CaLa2ZrO6 (010) in P2_1/c, #14 (d_slab = 12.0 Å) was studied in DFT (PBEsol), where its electron affinity equals 1.98 eV.
Within DFT (PBEsol), substitutional Nb (Nb_Sn) in α-Sn (substitution level 1/32) is found to have a density of states within about 0.4 eV of the Fermi level of 0.263 states/eV per atom.
Within hybrid DFT (HSE06), IrCu3Al6 (11-20) in P3m1, #156 (d_slab = 6.2 Å) (remark: doubtful: it includes the strain energy of another functional's geometry) is found to have a surface energy of 1.42 J/m².
Sr3Au2Ge2 (001) in C2/m, #12 (d_slab = 7.2 Å) was studied in PET-OMAD-S (machine-learned potential), where its surface energy equals 0.79 J/m².